First-principles data

| Formula | Symmetry | System | Method | Remark | Result |
|---|---|---|---|---|---|
| ordered In₀.₅Ga₀.₅Sb | R3̄m, #166 | - | PET-MAD-S 1.6 (machine-learned potential) | - | lowest optical phonon at the zone centre (negative if imaginary) 60.46 cm⁻¹ |
| BaSnHfZrO₆ | R3m, #160 | - | DFT (PBEsol) | doubtful: it includes the strain energy of another functional's geometry | energy of formation -2.95 eV/atom |
| Cd₂Mn₂SeTe₃ | Cm, #8 | +1.5% biaxial strain parallel to (001) | DFT (PBEsol) | - | lattice constant a 14.77 Å; lattice constant b 4.508 Å; lattice constant c 7.555 Å; density 5.364 g/cm³; mean distance to the nearest neighbour 2.637 Å; shortest distance from Cd to its first shell of neighbours 2.653 Å |
| γ′-Fe4C | Pm-3m | +0.8% uniaxial strain along [110] | DFT (PBE) | - | net moment 1.63 μB/atom |
| MgPbAs2 | P3m1 | - | r2SCAN meta-GGA | - | volume 29.2 Å³/atom |
| CdAuP₃ | C2/m, #12 | - | DFT (PBEsol) | - | lattice constant a 6.272 Å; lattice constant b 14.76 Å; lattice constant c 4.846 Å; density 6.749 g/cm³; mean distance to the nearest neighbour 2.327 Å; β of the conventional cell 118.0 ° |
| HfTaC | R3m, #160 | - | SevenNet-0 (machine-learned potential) | - | energy of formation -0.68 eV/atom |
| ScLuAl₂O₆ | P3̄m1, #164 | - | HSE03 | - | calculated band gap 5.40 eV |